r2SCAN+rVV10 predicts that the reaction O-H* + AlMe2(OiPr) → O-AlMe(OiPr)* + CH4 (AlMe2(OiPr) = isopropoxodimethylaluminium) at a full inhibitor layer of acetic acid (bound by AcOH + OH* → C2H3O2* + H2O; 3.4 per nm²), less one molecule per cell, on amorphous SiO2 with 4.1 OH/nm² (surface cell area 1.45 nm²) (remark: one patch of a glass that a learned potential made; the slab has a lower form) has an atoms-in-molecules (AIM) charge of the reacting O atom at the transition state of -1.57 e, an atoms-in-molecules (AIM) charge of the reacting H atom at the transition state of 0.54 e, an atoms-in-molecules (AIM) charge of the reacting Al atom at the transition state of 2.48 e and an atoms-in-molecules (AIM) charge of the reacting C atom at the transition state of -0.69 e. r2SCAN+rVV10 gives the reaction O-H* + SiMe3(NMe2) → O-SiMe3* + HNMe2 (first ligand exchange) on hydroxylated HfO2 (monoclinic) (-111), 2.3 terminal + 2.3 bridging OH/nm^2 (1.31 nm² supercell) (remark: other bonds change too) a Bader partial charge of the reacting oxygen atom at the transition state of -1.35 e, a Bader partial charge of the reacting hydrogen atom at the transition state of 0.48 e, a Bader partial charge of the reacting silicon atom at the transition state of 2.98 e and a Bader partial charge of the reacting nitrogen atom at the transition state of -1.32 e. r2SCAN+rVV10 predicts that the reaction O-H* + O-ZnEt* → (O)2Zn* + C2H6 (later ligand exchange; following O-H* + ZnEt2 → O-ZnEt* + C2H6; the grafted Zn is bonded to one O and two OH of the surface) on hydroxylated alpha-Al2O3 (0001) surface with 15.3 bridging OH groups per square nanometre (1.37 nm² supercell) has a Bader partial charge of the reacting oxygen atom at the transition state of -1.52 e, a Bader partial charge of the reacting hydrogen atom at the transition state of 0.45 e, a Bader partial charge of the reacting zinc atom at the transition state of 1.27 e and a Bader partial charge of the reacting carbon atom at the transition state of -0.36 e. r2SCAN+rVV10 gives the reaction [C2H3O2]* + Mo(cht)(CO)3 → [C2H3O2]Mo(cht)(CO)2* + CO (Mo(cht)(CO)3 = tricarbonyl(cycloheptatriene)molybdenum) at a full inhibitor layer of acetic acid (bound by AcOH + NH2* → C2H3O2* + NH3; 4.3 per nm²), less one molecule per cell, on amorphous Si3N4 surface with 4.3 NH2 nm⁻² and 4.3 NH nm⁻² (surface cell area 1.16 nm²) (remark: an unconfirmed saddle; one patch of a glass that a learned potential made; the slab has a lower form) an atoms-in-molecules (AIM) charge of the reacting O atom at the transition state of -1.26 e, an atoms-in-molecules (AIM) charge of the reacting Mo atom at the transition state of 1.40 e and an atoms-in-molecules (AIM) charge of the reacting C atom at the transition state of 1.07 e.